Computed values

WNiCoCu (F-43m) / HSE06 hybrid DFT (remark: doubtful) / mean density of states in a window of roughly ±0.2 eV centred on EF: 0.165 states/eV per atom / largest on-site spin moment: 1.769 μ_B
trigonal HfTi3Bi2P2 (#156) / SCAN+rVV10 / mean atomic volume: 19.0 Å³/atom